Q: What does ωB97X-D3(BJ) give for gaseous InF3(NCMe)⁺ (doublet, cation of: (acetonitrile)trifluoroindium)?
A: The smallest indium–fluorine internuclear separation (central atom to ligand) is 1.888 Å, the maximum centre-to-ligand In–F distance is 2.041 Å, the In–N separation is 2.124 Å, the min ∠F-In-F is 58 degrees, the largest F–In–F bond angle is 133 degrees and the smallest F–In–N bond angle is 103 degrees.

Task: estimate the r2SCAN+rVV10//rev-vdW-DF2 result for CH₃C adsorbed on Ru(101̄5) (1.35 nm² of surface per periodic cell) (remark: a forced packing, past saturation).
Answer: adsorbate formation energy averaged over the layer, 12.6 nm⁻², with chemical potentials set by CH₄(g) and H₂(g) 2.17 eV

Q: What does binary-encounter-Bethe (BEB) theory on Hartree-Fock orbitals with an ωB97M-V threshold give for gaseous TeO (name: tellurium monoxide) (remark: not checked against measurements)?
A: The σ_ion (total, electron impact, 70 eV) is 6.08 Å², the σ_ion (total, electron impact, 100 eV) is 5.80 Å², the σ_ion (total, electron impact, 200 eV) is 4.50 Å², the σ_ion (total, electron impact, 500 eV) is 2.60 Å² and the σ_ion (total, electron impact, 1000 eV) is 1.57 Å².

Task: estimate the transition-state theory on CCSD(T)//PBE0-D3(BJ) result for the gas-phase reaction SnMe3(NEt2) → SnHMe3 + EtN=CHMe (remark: not checked against measurements).
Answer: decadic logarithm of k∞ in s⁻¹ at a temperature of 200 °C -14.5, decadic logarithm of k∞ in s⁻¹ at a temperature of 300 °C -9.6 and decadic logarithm of k∞ in s⁻¹ at a temperature of 400 °C -6.2